Zr2Ti3Si4 (P21/c), substitutional Ga impurity at the Si site (Ga_Si) (next to 1 Si, 5 Ti and 3 Zr), 1 in every 16 substituted by DFT-r2SCAN → substitutional energy 0.88 eV
RbK7H2Cl2Br4 (Cm) by DFT-PBEsol → V/N 31.5 Å³ per atom